First-principles data

Crystal; Symmetry; Case; Functional; Result
Mo₂Fe; Fmmm; +3% uniaxial strain parallel to [001]; r2SCAN meta-GGA; "D(E) averaged from about 0.2 eV below to about 0.2 eV above EF 0.626 states/eV per atom; Fermi velocity averaged over the Fermi surface 5.655 10⁵ m/s; spin polarization near the Fermi level 18.33 %; largest local spin magnetic moment μ_spin 2.686 μB"
ordered InSe₀.₅S₀.₅; P3̄m1; -; DFT-LDA; electron effective mass 0.07 m₀